First-principles data

PET-OMAD-S (machine-learned potential) run on LiSnAs (space group R-3m), -3% biaxial strain in the (10-10) plane finished: ΔE vs. the undeformed cell = 8.770 meV atom⁻¹, half-trace of the in-plane stress tensor (compression negative) = -2.227 GPa
PET-OMat-S (machine-learned potential) run on magnesium boron nitride (Mg3BN3) (space group P4/mmm), under biaxial strain of +3% in the (001) plane finished: ΔE vs. the undeformed cell = 13.74 meV atom⁻¹, half-trace of the in-plane stress tensor (compression negative) = 6.325 GPa
MACE-MPA-0+D3(BJ) (machine-learned potential) run on stannite CZGS (space group I-42m), uniaxial [001] strain of +2.4% finished: ΔE vs. the undeformed cell = 1.546 meV atom⁻¹, longitudinal stress in uniaxial tension (+) or compression (−) = 1.150 GPa
PET-MAD-S 1.6 (machine-learned potential) run on N1 Ti2 Zn1 (space group P63/mmc), under biaxial strain of +2% in the (0001) plane finished: ΔE vs. the undeformed cell = 8.929 meV atom⁻¹, half-trace of the in-plane stress tensor (compression negative) = 5.440 GPa
PET-OMat-S (machine-learned potential) run on In1 N4 Sc2 Y1 (space group Pmmm), under biaxial strain of +1.5% in the (010) plane finished: ΔE vs. the undeformed cell = 5.841 meV atom⁻¹, half-trace of the in-plane stress tensor (compression negative) = 4.702 GPa
r2SCAN meta-GGA run on Ca1 N2 Zr1 (space group R-3m), under biaxial strain of -0.5% in the (0001) plane finished: ΔE vs. the undeformed cell = 1.021 meV atom⁻¹, half-trace of the in-plane stress tensor (compression negative) = -2.230 GPa
r²SCAN+D3(BJ) run on Bi1 C2 O3 (space group C2/m), under biaxial strain of -1.6% in the (100) plane finished: ΔE vs. the undeformed cell = 3.237 meV atom⁻¹, half-trace of the in-plane stress tensor (compression negative) = -2.401 GPa
DFT (PBEsol) run on In1 N4 Sc1 Y2 (space group Pmm2), uniaxial [001] strain of -3.6% finished: ΔE vs. the undeformed cell = 17.61 meV atom⁻¹, longitudinal stress in uniaxial tension (+) or compression (−) = -12.09 GPa